Crystal; Space group; System; Theory; Electron affinity [eV]
MgCu2Se2; -; slab cut parallel to the (11-20) plane, about 8 Å thick (on the ordered crystal's own axes); r2SCAN; 3.87
(001) Al2V2O7 surface; C2/c; 14.5 Å film; MGGAC; 5.15
InGaAl3Sb5; R3m; (11-20) surface, 6.6 Å film; LDA; 4.75
InBiTe2; R3m; (11-20) surface, 6.6 Å film; HISS; 3.96